Calculated properties

| Formula | Space group | System | Theory | Remark | Result | experiment |
|---|---|---|---|---|---|---|
| Co2NiGa | P4/mmm | on the lattice of Pt2NiGa | LDA | - | near-Fermi-level density of states (DOS, window half-width ≈ 0.2 eV) 1.652 states/eV per atom; mean carrier speed at the Fermi energy 1.336 10⁵ m/s; spin polarization ratio near the Fermi energy -86.15 %; largest atomic spin magnetic moment 1.345 μB | - |
| C20F18 | C2 | - | rVV10 | - | formation energy from the elements -0.89 eV per atom | - |
| ZnTe | F-43m | - | HSE06 | - | lattice constant a 6.145 Å; D_calc 5.523 g/cm3; average nearest-neighbor distance 2.661 Å; shortest Te–neighbor distance in the first coordination shell 2.661 Å; maximum distance from Te to its first-shell neighbors 2.661 Å | a = 6.103 Å (cubic), density 5.51 g/cm³ (300 K) |
| Sn2Mn2MgO5 | Cm | - | PBEsol | not the ground state | D_calc 4.670 g/cm3; average nearest-neighbor distance 1.989 Å; lattice constant a 13.75 Å; unit cell dimension b 3.259 Å; length of lattice vector c 9.615 Å; lattice angle β of the conventional cell 131.8 degrees | - |